Computed values

According to r2SCAN, Zr2InH2 [I4/mmm] has a formation energy per atom of -0.52 eV/atom.
At the r2SCAN level, Zr11Ga5 [Amm2] shows a formation energy per atom of -0.43 eV/atom.
At the r2SCAN level, K2TaSbO6 [Imma] shows a formation energy per atom of -2.33 eV/atom.
According to r2SCAN+rVV10, NaBH4 [P42/nmc] has a formation energy per atom of -0.39 eV/atom. In the lab, NaBH4 (Fm-3m) shows a formation enthalpy of -183 kJ/mol (298 K).
At the r2SCAN level, KAsP2O8 [C2/m] shows a formation energy per atom of -2.05 eV/atom.
According to r2SCAN+rVV10, CsGe2SiP3 [Pmc2_1] has a formation energy per atom of -0.31 eV/atom.
At the r2SCAN level, ZnAl2P4 [P2_1/c] shows a formation energy per atom of -0.52 eV/atom.
At the r2SCAN+rVV10 level, Tl3MoO4(HSeO3)·2H2O [P1] shows a formation energy per atom of -1.23 eV/atom.
At the r2SCAN level, Ag3NbSbO2(PO4)3 [Cc] shows a formation energy per atom of -1.88 eV/atom.
At the r2SCAN+rVV10 level, Tl4SiS4 [I-4] shows a formation energy per atom of -0.60 eV/atom.
According to r2SCAN+rVV10, CaPbTi2O6 [Pc] has a formation energy per atom of -3.03 eV/atom.
According to r2SCAN+rVV10, PtBi2 [Fm-3m] has a formation energy per atom of -0.20 eV/atom.
At the r2SCAN level, ordered Na0.5Li0.5Hg [Cmcm] shows a formation energy per atom of -0.29 eV/atom.
According to HSE06, LiMg3GaO5 [Cm] has a formation energy per atom of -2.48 eV/atom.
At the r2SCAN+rVV10 level, Rb3GeS3 [C2/m] shows a formation energy per atom of -1.23 eV/atom.
At the r2SCAN level, YSiB [P-6m2] shows a formation energy per atom of -0.72 eV/atom.